Experimentally, Bi2O3 (β (tetragonal)) has a Young's modulus of 90 GPa (490 nm film on fused quartz, (021) oriented, nanoindentation). epsilon-Bi$_2$O$_3$ was studied in DFT-r2SCAN, where its shear modulus equals 25 GPa and its Young's modulus equals 59 GPa.